When Sn2Ca2SrO7 (No. 36) is calculated with G₀W₀@r2SCAN (with r2SCAN's spin-orbit coupling added), the computed lowest direct energy gap at the G0W0 level including spin–orbit interaction is 5.00 eV and the computed energy difference between the lowest direct and fundamental quasiparticle gaps (G₀W₀ including spin–orbit coupling) is 0.14 eV.
We ran r2SCAN+rVV10 on a (20-1)-oriented Sr7Ge2Te3 surface (No. 12) (remark: perhaps lowered by a distortion) and found that its surface formation energy is 0.6 J/m^2.
We ran HSE06 hybrid DFT on PbSbF7 (P-1) and found that its computed minimum direct band gap is 5.61 eV.
We ran r2SCAN meta-GGA on TaNbV16N18 (Amm2) and found that its ρ is 7.05 g/cm^3, its energy above the convex hull of competing phases is 28 meV per atom, its cohesive energy per atom is 6.18 eV atom⁻¹ and its N(EF) is 0.10 per eV per atom.
When rhombohedral CeBaO3 (element: O, temperature: 1200, vacancies: 2) is calculated with PET-OMat corrected by r2SCAN+U, by classical dynamics, the log10 O self-diffusivity (or upper limit) in MD simulations with a DFT-corrected force field at T = 1200 K and 2% O-site vacancy concentration is -6.43 cm²/s, the log O-ion conductivity (or upper bound) at 1200 K with 2% O vacancies is -1.00 log₁₀ of S/cm and the Arrhenius barrier E_act for O diffusion at a vacancy fraction of 2% on O sites, by MD with a DFT-corrected force field is 0.47 eV.
We ran r2SCAN meta-GGA on Mo2Nb3RbO14 (No. 166) and found that its r2SCAN high-frequency relative permittivity is 3.95.
When a (001)-oriented Pd2Ir6B8Br3 surface (No. 2) is calculated with r2SCAN meta-GGA, the surface formation energy is 0.0 J/m^2.
We ran r2SCAN+rVV10 on SnZnCuAgTe4 (No. 82) and found that its cell volume per atom is 30 Å^3/atom.
We ran an optimally tuned hybrid (PBE-based) on BeLi2O2 (No. 33) and found that its computed lowest direct band gap minus fundamental band gap from the optimally tuned hybrid is 0.00 eV, its tuned short-range Fock exchange fraction α is 34.8 % and its spatial spread of the Wannier orbital on which the hybrid functional is tuned is 0.90 Å².
When Ag2Ti3N2 (No. 166) is calculated with r2SCAN meta-GGA, the K0 is 151 GPa.
When ThNa2Br4Cl2 (No. 136) is calculated with r2SCAN meta-GGA, the formation energy from the elements is -2.0 eV atom⁻¹.
When Mo3Ti2HfC6 (No. 160) is calculated with r2SCAN meta-GGA, the ρ is 8.35 g/cm^3, the energy above the convex hull of competing phases is 35 meV per atom, the cohesive energy per atom is 7.12 eV atom⁻¹ and the N(EF) is 0.15 per eV per atom.
When TaAgTeO6 (No. 149) is calculated with r2SCAN meta-GGA, the formation energy from the elements is -1.6 eV atom⁻¹.
When SnCaK2O4 (No. 57) is calculated with r2SCAN+rVV10, the ρ is 4.27 g/cm^3, the energy above the convex hull of competing phases is -31 meV per atom and the cohesive energy per atom is 4.59 eV atom⁻¹.
We ran HSEsol on pyrite-type CdO2 and found that its formation energy from the elements is -0.6 eV atom⁻¹.
When the (114) surface of Al4GeP3 (P-4m2) is calculated with DFT (PBEsol), the surface formation energy is 0.9 J/m^2.